Computed values

r2SCAN+rVV10 run on ilmenite-type TiSnO3 (R-3) finished: ΔE_f = -2.6 eV/atom
HSE06 run on LiMgSb (P63mc, No. 186) finished: ΔE_f = -0.6 eV/atom
r2SCAN run on Hf2ZrSb (I-4) finished: ΔE_f = -0.5 eV/atom
r2SCAN run on LuO (Fm-3m) finished: ΔE_f = -2.8 eV/atom
r2SCAN run on InGaF4 (Cmcm, No. 63) finished: ΔE_f = -2.5 eV/atom
r2SCAN+rVV10 run on Th2AlH4 (I4/mcm, No. 140) finished: ΔE_f = -0.5 eV/atom
rev-vdW-DF2 run on Bi2MgI2 (R-3m, No. 166) finished: ΔE_f = -0.6 eV/atom
r2SCAN run on Cs2ZnSiO4 (I-4, No. 82) finished: ΔE_f = -2.3 eV/atom
PBEsol run on TlZr3Se4 (P-6m2, No. 187) finished: ΔE_f = -1.2 eV/atom
r2SCAN run on Na7(HPO4)2(PO4) (Pmn21, No. 31) finished: ΔE_f = -2.2 eV/atom
HSE06 run on MgC2O4 (P21/c) finished: ΔE_f = -1.7 eV/atom; vs experimental value: MgC2O4 (phase not stated): formation enthalpy -1269 kJ/mol (298 K)
r2SCAN run on LaPdIn2 (Cmcm, No. 63) finished: ΔE_f = -0.8 eV/atom